DFT results

When the formation of [MoO(C₂H₃O₂)(OH)₂(H₂O)₂] from [MoO(OH)₃(H₂O)] and C₂H₄O₂ in aqueous solution (ligand, in any protonation state: acetate) is calculated with r2SCAN-D4/SMD//B3LYP-D4 with no outer waters (remark: not checked against measurements, and ωB97M-V/SMD's mean absolute error on binding constants is 9.3 log units), the log10 of the equilibrium constant at 25 °C is 0.3.

We ran r2SCAN-D4/SMD//B3LYP-D4 with no outer waters on the aqueous equilibrium [WO4]²⁻ + C6H6O3 ⇌ [WO3(C6H5O3)(OH)]²⁻ (ligand, in any protonation state: maltolate) (remark: not checked against measurements, and ωB97M-V/SMD's mean absolute error on binding constants is 9.3 log units) and found that its log10 of the equilibrium constant at 25 °C is -1.1.

We ran PBE0-D3(BJ)/SMD//B3LYP-D4 with 12 explicit outer waters on the formation of [Sb(H₃SiO₄)(OH)₂] and H₂O from [Sb(OH)₃] and H₄SiO₄ in aqueous solution (ligand, in any protonation state: silicate) (remark: not checked against measurements, and ωB97M-V/SMD's mean absolute error on binding constants is 2.5 log units) and found that its log10 of the equilibrium constant at 25 °C is 0.9.

When the aqueous equilibrium [VO2(C2H4O2)(H2O)3]⁺ + C2H4O2 ⇌ [VO2(C2H4O2)2(H2O)2]⁺ + H2O (ligand, in any protonation state: acetate) is calculated with ωB97M-V/SMD//B3LYP-D4 with 12 explicit outer waters (remark: not checked against measurements, and ωB97M-V/SMD's mean absolute error on binding constants is 2.5 log units), the log10 of the equilibrium constant at 25 °C is -2.4 and the standard Gibbs energy of reaction at 25 °C is 13.6 kJ/mol.

When the aqueous equilibrium [TeO(OH)2(H2O)2] + H2O2 ⇌ [Te(HO2)(OH)3(H2O)] + H2O (ligand, in any protonation state: peroxide) is calculated with PBE0-D3(BJ)/SMD//B3LYP-D4 with 12 explicit outer waters (remark: not checked against measurements, and ωB97M-V/SMD's mean absolute error on binding constants is 2.5 log units), the log10 of the equilibrium constant at 25 °C is -1.0.

We ran ωB97M-V/SMD//B3LYP-D4 with 12 explicit outer waters on the binding of C₆H₆O₂ to aqueous [TaO(C₆H₄O₂)(OH)₂(H₂O)]⁻, giving [Ta(C₆H₄O₂)₂(OH)₂]⁻ with release of 2 H₂O (ligand, in any protonation state: catecholate) (remark: not checked against measurements, and ωB97M-V/SMD's mean absolute error on binding constants is 2.5 log units) and found that its log10 of the equilibrium constant at 25 °C is 5.8 and its standard Gibbs energy of reaction at 25 °C is -32.9 kJ/mol.

We ran r2SCAN-D4/SMD//B3LYP-D4 with 12 explicit outer waters on the aqueous conversion of [Mo(OH)₄(H₂O)₂] and C₆H₈O₇ into [Mo(C₆H₆O₇)(OH)₂(H₂O)] with elimination of 3 H₂O (ligand, in any protonation state: citrate) (remark: not checked against measurements, and ωB97M-V/SMD's mean absolute error on binding constants is 2.5 log units) and found that its log10 of the equilibrium constant at 25 °C is 9.3.

When the formation of [Pt(NH₃)(OH)₄(H₂O)] and H₂O from [Pt(OH)₄(H₂O)₂] and NH₃ in aqueous solution is calculated with LC-ωPBE-D3(BJ)/SMD//B3LYP-D4 with no outer waters (remark: not checked against measurements, and ωB97M-V/SMD's mean absolute error on binding constants is 9.3 log units), the log10 of the equilibrium constant at 25 °C is 14.2.

We ran r2SCAN-D4/SMD//B3LYP-D4 with 12 explicit outer waters on the formation of [NbO(C₃H₂O₄)(C₃H₃O₄)(H₂O)₂] and H₂O from [NbO(C₃H₂O₄)(OH)(H₂O)₂] and C₃H₄O₄ in aqueous solution (ligand, in any protonation state: malonate) (remark: not checked against measurements, and ωB97M-V/SMD's mean absolute error on binding constants is 2.5 log units) and found that its log10 of the equilibrium constant at 25 °C is -0.7.

We ran r2SCAN-D4/SMD//B3LYP-D4 with no outer waters on the equilibrium [WO₃(OH)]⁻ + C₆H₆O ⇌ [WO₂(C₆H₅O)(OH)₂]⁻ in aqueous solution (ligand, in any protonation state: phenolate) (remark: not checked against measurements, and ωB97M-V/SMD's mean absolute error on binding constants is 9.3 log units) and found that its log10 of the equilibrium constant at 25 °C is -3.2.

When the aqueous equilibrium [Sb(C2H3O2)(OH)2(H2O)] + C2H4O2 ⇌ [Sb(C2H3O2)2(OH)(H2O)] + H2O (ligand, in any protonation state: acetate) is calculated with r2SCAN-D4/SMD//B3LYP-D4 with 12 explicit outer waters (remark: not checked against measurements, and ωB97M-V/SMD's mean absolute error on binding constants is 2.5 log units), the log10 of the equilibrium constant at 25 °C is -0.6.

When the equilibrium [SiO(OH)₃]⁻ + C₉H₇NO ⇌ [Si(C₉H₆NO)(OH)₄]⁻ in aqueous solution (ligand, in any protonation state: 8-hydroxyquinolinate) is calculated with PBE0-D3(BJ)/SMD//B3LYP-D4 with no outer waters (remark: not checked against measurements, and ωB97M-V/SMD's mean absolute error on binding constants is 9.3 log units), the log10 of the equilibrium constant at 25 °C is -4.5.